First-principles data

With r2SCAN, we obtain for a self-trapped hole in LaCO (C2/m) a self-trapping energy of 0.32 eV, a trap level above the valence band edge of 0.93 eV and a strain energy of the distorted lattice of 0.61 eV.